Calculated properties

Fe3CoP4 (space group Pm)
functional: r2SCAN meta-GGA
remark: doubtful: the average over energy may be far from the value at the Fermi level itself, and can even change the other way
spin polarisation near the Fermi level: -10.83 %

Sr2IrGaO6 (space group C2/m), neutral V_Sr, supercell of 30 atoms
functional: r2SCAN meta-GGA
remark: doubtful
spin polarisation near the Fermi level: -34.88 %

CsCl-type ErZn, (110) face, thickness t = 7.4 Å
functional: DFT (PBEsol)
spin polarisation near the Fermi level: -73.98 %
maximum site-projected spin moment: 2.463 μ_B

TaVPd6 (space group P4/mmm)
functional: HSE06 hybrid DFT
remark: doubtful: the average over energy may be far from the value at the Fermi level itself, and can even change the other way
spin polarisation near the Fermi level: 51.65 %

RhCo4Ga5 (space group P4/mmm), (110) face, thickness t = 6.1 Å
functional: HSE06 hybrid DFT
remark: doubtful
spin polarisation near the Fermi level: -9.43 %

AcIrCoO6 (space group P312), neutral F interstitial, 27-atom cell
functional: r2SCAN meta-GGA
spin polarisation near the Fermi level: 9.49 %
cell spin magnetic moment: 5.575 μ_B
maximum site-projected spin moment: 1.277 μ_B

BaLaMn2S5 (space group P4/mmm), I_S (site 2 of 2), 1/20 substitution
functional: HSE06 hybrid DFT
remark: not the ground state
spin polarisation near the Fermi level: 99.61 %
cell spin magnetic moment: 37 μ_B
maximum site-projected spin moment: 4.318 μ_B

MgCu4Bi (space group F-43m), Mn_Cu, 1/16 substitution
functional: BLYP
spin polarisation near the Fermi level: -8.81 %
cell spin magnetic moment: 3.79 μ_B
maximum site-projected spin moment: 3.699 μ_B